Computed values

crystal & space group & system & functional & surface energy [J/m2] & lab value \\
\hline
CaO & I4/m & (510) surface & r2SCAN & 0.67 & CaO (Fm-3m): mean surface energy = 1.31 J/m² (296 K, total surface energy, heat of solution) \\